Calculated properties

The (10-10) surface of Ag2V3S6Te [P-62m] (14.1 Å film) was studied in SG4, where its work function equals 4.54 eV.

V_Sr⁰ (5-fold site) in Sr2CdAs2 [Cmc2_1] (30-atom cell, chemical potentials of the pure elements) was studied in HSE06 (remark: doubtful: it includes the strain energy of another functional's geometry), where its formation enthalpy equals 5.10 eV.